DFT results

| Crystal | Symmetry | Case | Functional | Remark | Result |
|---|---|---|---|---|---|
| monoclinic HfO2 | P21/c | La on Hf's site next to Sc on Hf's site, charge -1, spin 1/2, about C1 symmetry, nucleus: O with 1 Sc at 2.04 Å, 1 Hf at 2.07 Å, 1 O at 2.11 Å and 1 La at 2.35 Å, with the most spin | HSE06 | this charge is never the stable one | isotropic ¹⁷O hyperfine coupling a -60.8 MHz; axial ¹⁷O hyperfine coupling b (A∥ = a + 2b) -80.5 MHz; quadrupole coupling eQVzz/h of ¹⁷O -8.32 MHz; field-gradient asymmetry η 0.30; net spin on the atom (in its Voronoi cell) 0.491 electrons; net s spin on the atom (in its PAW sphere) 0.011 electrons |
| theta-Al2O3 | C2/m, monoclinic | Si–Mg defect pair (SiAl–MgAl), charge -1, spin 1/2, on the Al site with 4 O at a mean 1.77 Å and the Al site with 6 O at a mean 1.93 Å, about C1 symmetry, nucleus: O with 1 Si at 1.71 Å and 2 Al at 1.82 to 1.84 Å, 1.71 Å from the atom with the most spin | PBEsol on HSE06 geometries | this charge is never the stable one | isotropic ¹⁷O hyperfine coupling a -155 MHz; axial ¹⁷O hyperfine coupling b (A∥ = a + 2b) -13.3 MHz; quadrupole coupling eQVzz/h of ¹⁷O 3.73 MHz; net spin on the atom (in its Voronoi cell) 0.096 electrons |
| monoclinic ZrO2 | - | Nb-for-Zr substitution (NbZr), charge 0, spin 1/2, about C1 symmetry, nucleus: O with 1 Nb at 2.00 Å and 2 Zr at 2.10 to 2.15 Å, 2.0 Å from the atom with the most spin | r2SCAN on HSE06 geometries | in a test radical the isotropic part was over 25% off the all-electron value | isotropic ¹⁷O hyperfine coupling a 0.90 MHz; axial ¹⁷O hyperfine coupling b (A∥ = a + 2b) -3.33 MHz |